DFT results

Formula, Space group, Case, Method, Remark, Result
amorphous In-Ga-Zn-O (In:Ga:Zn = 5:1:3), -, "24 Zn atoms, quenched structure 6, no defects", HSE06 on r²SCAN geometries, such values missed their lab check; a learned potential made the glass, mean absolute ⁶⁷Zn NQCC (C_Q) over all Zn nuclei 20.1 MHz; average absolute ⁶⁷Zn NQCC (C_Q) across the 16 sites bonded to 4 O atoms 22.8 MHz; average absolute ⁶⁷Zn NQCC (C_Q) across the 8 sites bonded to 5 O atoms 14.8 MHz
gas-phase dissociation Cr(CO)4(NMe3)⁻ → Cr(CO)3(NMe3)⁻ + CO, -, -, ωB97M-V//ωB97X-D3(BJ), not checked against measurements; the double hybrid and the other functionals disagree, energy change on dissociation at 0 K 1.94 eV
wurtzite GaN, P63mc, "complex formed by a tin atom occupying a gallium lattice site and the hydrogen interstitial, lowest-energy configuration for each charge state", DD-r²SCAN, not checked against measurements, "relaxation volume ΔV_rel of the 0 charge state 9.4 Å^3; rate of change of formation energy with (001) in-plane biaxial tensile strain at charge 0 -156 meV/%; minimum ∂E_form/∂ε over orientations, uniaxial tension along [100] with lateral relaxation, charge state 0 -61 meV/%; strain derivative of the defect formation energy for uniaxial stress along [100] (tensile strain positive), charge state 0, maximum over defect orientations -48 meV/%"
the reaction Al(CH3)3* → Al(CH3)2* + CH3* on Al-terminated θ-CuAl2(001) precovered with 6.8 I per nm², -, 1.46 nm² cell, RPBE//rev-vdW-DF2, "the surface itself rearranges; the layer rearranges into a higher form than its reference, and a lower one may exist; only an estimate, as no saddle converged", activation energy of the reverse reaction from the separately adsorbed products 0.79 eV
wz-GaN with a cation-site Gd concentration of 33.3%, -, "film orientation (0001), biaxial strain -3%, one Ga32Gd16N48 SQS, switching path: uniform, via layered hexagonal", LDA, not checked against measurements, "transition-state energy for polarization switching, relative to the initial polar state 430.7 meV per formula unit; energy difference between the reversed and initial states at fixed dopant positions 4.7 meV per formula unit"
amorphous In-Ga-Zn-O (In:Ga:Zn = 2:1:3), -, nearest metal to an H on metal at interstitial H (charge -1), LAK on r²SCAN geometries, such values missed their lab check; a learned potential made the glass; some sites include a lasting rearrangement of the glass; most sites probably have a lower form, "mean absolute ⁷¹Ga quadrupolar coupling constant C_Q over 5 sites where that atom is Ga 14.8 MHz; minimum magnitude of C_Q(⁷¹Ga) over 5 such Ga sites 8.5 MHz; ⁷¹Ga nuclear quadrupole coupling constant C_Q (largest absolute value, 5 sites with Ga in that position) 26.4 MHz; standard deviation (1σ) of the magnitude of the ⁷¹Ga quadrupolar coupling constant C_Q over 5 sites where that atom is Ga 7.2 MHz"
N on Ge's site with added H near the interface of pseudomorphic Si0.5Ge0.5 on Si(001), -, "located in Si0.5Ge0.5, interface 1 at a distance of 3.1 Å", r²SCAN, one site in one model; the passivant doesn't stay bonded at the defect; not checked against measurements, "H binding energy (positive if bound) relative to interstitial H 8.1 Å into Si0.5Ge0.5, Fermi level at the Si0.5Ge0.5 VBM 1.80 eV; ΔEb (positive if bound) with respect to H_i 8.1 Å deep in the Si0.5Ge0.5, EF at midgap(Si0.5Ge0.5) 1.62 eV"
trigonal Ni2Al3, P-3m1, "indium diffusion by exchange with a vacancy, replacing aluminum, with an aluminum-site vacancy as its partner", optB86b-vdW on r²SCAN geometries, not checked against measurements; an upper bound; activation energies built on it missed their lab check, "in-plane migration barrier, (001) plane 1.06 eV; upper limit on the migration energy for diffusion in all three dimensions 1.51 eV; maximum saddle-point energy of the dopant-moving jumps, with the lowest dopant–vacancy pair as zero 0.56 eV"
"SiO2 (amorphous, 4.1 surface F per nm²)", -, "surface Si atom (bonded to F and 3 O, and to N of the adsorbate; 1.4 Å below the adsorbate-free surface's top heavy atom) beside intact adsorbed NH3, θ = 0.69 nm⁻²", r²SCAN ΔSCF on r²SCAN+rVV10 geometries, "its lab check passed, but had no case like this; one small patch, and a learned potential made the glass; the surface is metastable, as it has a lower form", "Si 2p3/2 binding energy (referenced to the vacuum level of the adsorbate-free surface, calibrated to one measured line) 109.68 eV; EB(Si 2p3/2) − EB(substrate Si 2p3/2) 0.17 eV; Si 2p3/2 BE shift from the substrate line (initial-state part only) 0.12 eV; final-state term of ΔEB(Si 2p3/2) relative to the substrate peak 0.05 eV"
substitutional lanthanum on an tungsten site in a-W64B20N16, -, averaged over sites, r²SCAN, a learned potential made the glass, "Bader effective charge of La, positive for electron loss 1.26 e; V_Bader(La) 17.5 Å^3; on-site magnetic moment of La 0 μ_B; dNN of La 2.34 Å"
a-Ga-Zn-O (cation ratio Ga:Zn = 1:5), -, "O atom (neighbours Ga at 1.88 Å (which has 4 O), Zn at 2.01 Å (4 O), Zn at 2.06 Å (4 O), Zn at 2.17 Å (4 O)), pristine, quenched model 1, 1 eV broadening, energies calibrated against the measured ZnO peak", r²SCAN with a full core hole, such values missed their lab check; a learned potential made the glass, "O K-edge absorption onset at a cross section of 0.25 Mb 532.32 eV; O K-edge XAS centroid (528–548 eV) 538.43 eV; position of the 1st of 2 absorption peaks at the O K edge 534.3 eV; E_peak (O K-edge XAS, 2nd of 2 peaks) 537.4 eV"
BN, F-43m, "recoiling B atom, bonded to 4 N, 184-atom cell at 0 K, kicked about 3° off [110], 38° from pointing at a bonded neighbour, on a line that passes 0.1 Å from the B atom 2.5 Å ahead, one trajectory after a recoil of 27.1 eV", r²SCAN molecular dynamics, -, distance between the recoiling atom and its original site 2.05 fs into the recoil 0.44 Å; distance between the recoiling atom and its original site 3.08 fs into the recoil 0.65 Å; distance between the recoiling atom and its original site 4.72 fs into the recoil 0.94 Å; distance between the recoiling atom and its original site 7.25 fs into the recoil 1.31 Å; distance between the recoiling atom and its original site 10.2 fs into the recoil 1.63 Å; distance between the recoiling atom and its original site 15.08 fs into the recoil 1.98 Å
reaction Al(EtCp)(CH3)* → Al(CH3)* + (EtCp)* on Al-terminated NiAl(100), -, -, harmonic transition-state theory on rev-vdW-DF2, this method missed its lab check on barriers, "log10 of the reverse rate constant in s⁻¹ at 300 °C, per site at unit coverages -1.0"
additional Cl atom in a-Ta50N32O18, -, "in one cell, at the most stable site, with nearby atoms Ta 2.45, Ta 2.47, Ta 2.60, O 2.68, O 2.70, O 2.79, O 2.80 Å away, without zero-point energy", PBEsol on rescaled r²SCAN geometries, "not checked against measurements; a cell of the glass isn't fully settled; a most stable site has a host atom moved to another place, and a lower one may have been missed; a learned potential made the glass", incorporation energy per atom at the most stable site (Cl2 gas reference) -1.86 eV
tetragonal SrTiO3, -, "complex formed by an aluminum atom occupying a titanium lattice site and a magnesium atom occupying a titanium lattice site, charge -1, atom: Al with 6 O at 1.80 to 1.95 Å, part of the defect", r²SCAN ΔSCF, "such values missed their lab check, which had only other elements", "Al 2p BE shift referenced to the aluminum-on-titanium defect with charge -1 0.00 eV; initial-state term of ΔEB(Al 2p) (reference: Al on the Ti site, defect charge -1) -0.06 eV; core-hole screening contribution to the Al 2p binding-energy shift with respect to substitutional Al_Ti with charge -1 0.06 eV"
H3PO4-mediated Al–N bond scission in the AlN model cluster Al(OH)F(H2O)-NHAl(OH)2(H2O) in water, -, "extra explicit waters: 3, etchant: 1 M, path: new group binds to the metal first", PBE0-D3(BJ)/SMD//B3LYP-D4, "this method missed its lab check; no saddle was found, so a constrained structure stands in for it; includes the metal's uptake of water; the metal may hold too few waters; forms with a further bridge, which can be much lower, were left out", G(TS2) − G(separated reactants) for the Al–N bond-breaking step at 25 °C -6.3 kJ/mol
cyclic surface species cyclo[CH2CH2CH2CH2CH2] on the mixed silicon/titanium-terminated Ti5Si3(0001) face, -, -, rev-vdW-DF2, this method missed its lab check on binding energies; the program warned about an electronic state, Gibbs free energy change on adsorption (harmonic) at 200 °C and 10 Pa 0.63 eV; Gibbs free energy change on adsorption (harmonic) at 300 °C and 10 Pa 0.89 eV; Gibbs free energy change on adsorption (harmonic) at 400 °C and 10 Pa 1.15 eV
adsorbed O2 on Rh(111) with preadsorbed CO at 9.9 per nm², -, supercell area of 1.01 nm², optB88-vdW//rev-vdW-DF2, the same calculation in rev-vdW-DF2 missed its lab check on clean surfaces; an adsorbed state may be short-lived, adsorption energy relative to that on the clean surface (positive = destabilized) 0.63 eV
"GaSb:C (F-43m, [C] = 1.1×10²¹ cm⁻³, 6.25% of the Sb sublattice)", -, "periodically arranged neutral impurities, cell dimensions from r2SCAN+rVV10 for the undoped crystal, no spin-orbit interaction", LAK on r²SCAN geometries, not checked against measurements, E_VBM − EF of the pure host at equal hole concentration with a homogeneous compensating background charge 0.387 eV
"Si0.5Ge0.5(100) (2×1), H-capped on every dimer atom, with 3.3 nm⁻² of extra O added", -, "recoil ejection of SiHO from the surface, 11.79 eV recoil along the outward surface normal applied to SiHO as a unit, bridging ligands included, 1 Si-Ge, 1 Si-O and 1 O-Si surface bonds, Si 1.36 Å beneath the topmost atom, 1.22 nm² supercell, T = 0 K, single MD trajectory", r²SCAN molecular dynamics, -, net potential-energy increase ΔEp after 7.86 fs 2.61 eV; net potential-energy increase ΔEp after 16.75 fs 5.54 eV; net potential-energy increase ΔEp after 28.75 fs 7.35 eV; net potential-energy increase ΔEp after 43.75 fs 8.47 eV; net potential-energy increase ΔEp after 63.25 fs 8.81 eV; net potential-energy increase ΔEp after 88.75 fs 8.01 eV
bulk solid phase of ZnCl2, Pna21, etch reaction ZnCl2(s) + PEt3(g) → ZnCl2(PEt3)(g), ωB97M-V//r²SCAN+rVV10, only r2SCAN+rVV10 has a lab check's verdict, energy change of the overall reaction per etched atom 0.40 eV
protolysis reaction AlH(CH3)2(g) + (CH3)2NNH2(g) → Al(CH3N(CH3)NH)(CH3)2(g) + H2(g), -, -, transition-state theory with Eckart tunneling on ωB97M-V//ωB97X-D3(BJ), this method missed its lab check on rates, log₁₀ of the second-order rate constant (cm³ molecule⁻¹ s⁻¹) in the infinite-pressure limit at 100 °C -15.8; log₁₀ of the second-order rate constant (cm³ molecule⁻¹ s⁻¹) in the infinite-pressure limit at 200 °C -15.7; log₁₀ of the second-order rate constant (cm³ molecule⁻¹ s⁻¹) in the infinite-pressure limit at 300 °C -15.6; log₁₀ of the second-order rate constant (cm³ molecule⁻¹ s⁻¹) in the infinite-pressure limit at 400 °C -15.4
"oxidative addition of SiH4 to Ir(hfac)(CO)2 in the gas phase, giving IrH(SiH3)(hfac)(CO)2", -, hfac: hexafluoroacetylacetonate, ωB97X-D3(BJ), -, "ΔSr(T = 298 K, P = 1 bar) -124.7 J/(mol K); ZPE correction to ΔH_rxn 6.3 kJ/mol"
wurtzite ZnO, P63mc, "copper atom occupying a zinc lattice site, q = +1, S = 2/2, without phonon–carrier scattering, orientational average", PBEsol (partly with r²SCAN force constants) + T-matrix and Boltzmann transport, "the same calculation in r2SCAN missed its lab check on dopants that give free carriers; the defect's scattering is probably a little low; leaves out scattering by the defect's spin or reorientation; the change in the bonds probably reaches beyond the atoms calculated; from a small supercell, whose images affect the defect strongly; sensitive to a small gap between the defect's levels", "κph (T = 300 K, n_def = 1 × 10¹⁷ cm⁻³) 46.4 W m⁻¹ K⁻¹; lattice component of the thermal conductivity at 300 K with 1 × 10¹⁸ defects per cm³ 46.2 W m⁻¹ K⁻¹; lattice thermal conductivity at 300 K for a defect concentration of 1 × 10¹⁹ cm⁻³ 44.8 W m⁻¹ K⁻¹; lattice thermal conductivity at 300 K for a defect concentration of 1 × 10²⁰ cm⁻³ 36.3 W m⁻¹ K⁻¹; kL (300 K, defect conc. 1e21 cm⁻³) 18.1 W m⁻¹ K⁻¹"